* In₃P₂As in P-4m2, no. 115, P-4m2 chemical order, 44% hetero-pairs: B1WC calculated band gap 0.97 eV
* La2Ag2AlInGa4 in Pmm2: HISS+SOC calculated band gap 0.00 eV
* SnTeSe4 in C2/m: HSE06+D3(BJ) calculated band gap 0.50 eV
* La₂Mn₂O₅ in Pbam, no. 55, in the unit cell of La₂Cu₂O₅: DFT-HSE06 calculated band gap 0.00 eV
* NaLaTi₂O₆ in P4/mmm, no. 123, under an applied pressure of 7.5 GPa: AM05 calculated band gap 1.99 eV
* Bi₄Se₃Te₃ in R3m, no. 160: DFT (LDA) calculated band gap 0.27 eV
* Mg₂HgZn₂S₅ in I-4m2, no. 119, in the unit cell of Mg₂HgZn₂Se₅: DFT-HSE06 calculated band gap 2.07 eV
* HfZrTiN₃ in P2/m, no. 10: DFT-PBEsol calculated band gap 0.00 eV
* VCu in Pm-3m, on the lattice of VRu: rev-vdW-DF2+SOC calculated band gap 0.00 eV
* Ba₄Bi₂S in I4/mmm, no. 139, under an applied pressure of 4.5 GPa: rVV10 calculated band gap 0.40 eV
* Ti₄RuNiAl₆ in Imm2, no. 44: DFT-HSE06 calculated band gap 0.00 eV
* MnRu in Pm-3m, no. 221, in the unit cell of MnFe: DFT-r2SCAN calculated band gap 0.00 eV
* AgCu in P4/mmm, no. 123: mBEEF calculated band gap 0.00 eV
* CH₄N₂Se in P-42₁m, no. 113: HSE06+D3 calculated band gap 4.51 eV
* Ge₃SSe₃Te₂ in P3m1, no. 156, under biaxial strain of -1.2% in the (0001) plane: optB88-vdW calculated band gap 0.00 eV
* Ag2HfSO6 in Fm-3m: DFT-PBEsol calculated band gap 1.85 eV